Crystal & Symmetry & Functional & Density [g/cm³] & Energy above competing phases [meV/atom] & Cohesive energy [eV/atom] & States at Fermi level [per eV per atom] \\
\hline
Pt3Cu4Zn & Pmmm, orthorhombic & DFT-r2SCAN & 14.25 & 21 & 4.51 & 0.38 \\